Compound	Space group	Case	Theory	Remark	Result
substitutional F on the O site in amorphous In-Zn-O (In:Zn = 1:1)	-	charge state +1, fluoride ion, bond lengths F–Zn 2.07 Å, F–In 2.21 and 2.65 Å	r2SCAN	a learned potential made the glass	harmonic frequency of the defect's highest localized mode with the host clamped 316 1/cm; atoms-in-molecules (AIM) charge on that fluorine atom -0.80 e
dissociation of BF2(NH3) into BF(NH3) and F in the gas phase	-	-	r²SCAN-D4//ωB97X-D3(BJ)	not checked against measurements; a ligand is only loosely held, with no true bond	bond dissociation energy (BDE) at 0 K 5.98 eV
alpha-Al2O3	R-3c	C on O's site, charge -1, 1 unpaired electron, no free-carrier scattering, 1e20 defects/cm³, 300 K, relaxation-time approximation	r²SCAN + T-matrix and Boltzmann transport	this method missed its lab check on dopants that give free carriers; the defect's scattering is probably a little low; leaves out scattering by the defect's spin or reorientation	phonon frequency f_50 at 50% of the accumulated κph 4.7 THz; mean free path below which phonons carry 50% of the heat 57 nm
Y-substituted polar orthorhombic ZrO2 with Y on 6.25% of cation sites and 1.56% of the O sites vacant to compensate it	-	Zr30Y2O63 SQS (one configuration), (001) film strained biaxially by +3%, collective polarization reversal, anions crossing the cation planes, Pbcm-mediated	HSE06 on r²SCAN+rVV10 geometries	not checked against measurements	polarisation switching barrier 190.9 meV per formula unit
bare copper(111)	-	reaction Ru(EtCp)2 → C14H17Ru* + H* (by C-H scission; Ru(EtCp)2 = bis(ethylcyclopentadienyl)ruthenium) at a full inhibitor layer of hexanethiol (bound by HexSH → C6H13S* + ½ H2; 6.1 per nm²), less one molecule per cell,, at a gas pressure of 10 Pa, in a 1.48 nm² simulation cell	transition-state theory on rev-vdW-DF2//r²SCAN+rVV10	not checked against measurements; a higher saddle may lie on the way; an unconfirmed saddle; the inhibitors move aside, over an unknown barrier; with estimated vibrations	Arrhenius activation energy referenced to the adsorbed state at 250 °C 3.00 eV; decadic logarithm of the rate coefficient in s⁻¹ for reaction out of the adsorbed state at 250 °C -15.0; base-10 logarithm of the reverse rate coefficient in s⁻¹ at 250 °C 10.8; log10 of the reaction probability at 250 °C -29.1
initially bare GaN(10-10), after adsorbing 6.1 F per nm²	-	reaction 1/2 F2(g) → F(surface), 0.99 nm² cell	RPBE//r²SCAN+rVV10	not checked against measurements; a rebuilt layer, which a real surface needn't reach	avg. reaction energy, zero to current coverage -2.92 eV; interval-averaged reaction energy (coverage from 2.0/nm² to the current coverage) -3.11 eV
one Nb atom on free-standing monolayer h-BN with a single B vacancy	-	where it lands, in a periodic sheet of 71 atoms	HSE06+rVV10 on r²SCAN+rVV10 geometries	-	E_HOMO vs. vacuum level on the side with the atom -4.15 eV; ε_LUMO relative to E_vac on the atom's side -2.40 eV
the reaction AlCpCl2* → AlCl2* + (Cp)* on Al-terminated RuAl(100)	-	-	optB88-vdW//rev-vdW-DF2	the same calculation in rev-vdW-DF2 missed its lab check; the saddle has no imaginary mode on a rigid slab; close to its periodic image, so may depend on the cell's size; the saddle is mainly another motion than the bond's breaking	ETS − EIS, with the adsorbed reactant as initial state 0.75 eV; Ea,app (from the gas-phase reactant) -1.83 eV
gas-phase reaction SrCp2 + NH3 → SrCp(NH2) + CpH	-	-	ωB97M-V	not checked against measurements; the saddle lies below the separated products; the barrier from the reactants' complex may be much higher	ΔH^‡ at 298 K for one step, referenced to isolated reactants 96.0 kJ mol⁻¹; ΔG^‡ at 298 K, 1 bar for one step, referenced to isolated reactants 137 kJ mol⁻¹; ΔG^‡ at 500 K, 1 bar for one step, referenced to isolated reactants 166 kJ mol⁻¹; ΔG^‡ at 700 K, 1 bar for one step, referenced to isolated reactants 194 kJ mol⁻¹; entropy of the transition state relative to the separated reactants at 298 K and 1 bar, single step -138 J/(mol K)
V_O–H complex near the a-HfO2/a-InGaZnO4 interface	-	0.0 Å into the a-HfO2 from interface 1	r2SCAN	one site in one model; one charge is only metastable; the glass itself may hold the carrier; the passivant doesn't stay bonded at the defect; includes a wider rearrangement of the stack; its depth differs with its charge; the same calculation in HSE06 missed its lab check	thermodynamic transition level ε(+3/+1) relative to the valence band maximum of amorphous InGaZnO4 2.00 eV
gaseous tBuI⁺	-	doublet, cation of: tert-butyl iodide	ωB97X-D3(BJ)	-	Hirshfeld ρ_spin(C not bonded to H) 0.00; Hirshfeld ρs(I) 0.96
the reaction Ta(NH2)Cl2* → Ta(NH)Cl2* + H* on N-terminated ε-TaN(10-11)	-	-	r²SCAN+rVV10//rev-vdW-DF2	this method puts whole depositions too far uphill	reaction energy at infinite separation of the adsorbed species -1.46 eV